FrZnAs [P-6m2] by hybrid DFT (HSE06) -> isotropic shear modulus μ (Hill approximation) 20.36 GPa, VRH Young's modulus 50.08 GPa, stiffness matrix element C11 80.91 GPa, stiffness matrix element C12 23.84 GPa, stiffness matrix element C13 7.13 GPa, stiffness matrix element C33 51.72 GPa
cubic ordered Ta0.5Nb0.5Cr2 [F-43m] by OFR2 -> density of states within about 0.4 eV of the Fermi energy 1.043 states/eV per atom